Computed values

Formula, Space group, Case, Method, Calculated band gap [eV]
Ta5VRhSb, #25, -, HSE06, 0.0
IrCo3Ni, #44, under biaxial strain of +2% in the (010) plane, HSE06, 0.0
PbSiAs2, I-42d, -, HSE06, 0.3
TiNbV2N4, #123, -, PBEsol, 0.0